Al replacing La in A-lanthanum sesquioxide (charge -1, spin 1/2, about Cs symmetry, nucleus: La with 7 O at 2.35 to 2.70 Å, 6.81 Å from the atom with the most spin) was studied in DFT-HSE06 (remark: hardly checked against measurements for such a metal; the cell is far too small for this state; the orbital term is left out, and may be large; the isotropic part lacks core polarization), where its principal ¹³⁹La hyperfine coupling of smallest magnitude equals 13.1 MHz, its principal ¹³⁹La hyperfine coupling of second-largest magnitude equals 13.7 MHz and its largest-magnitude principal value of the HFC tensor A(¹³⁹La) equals 14.0 MHz.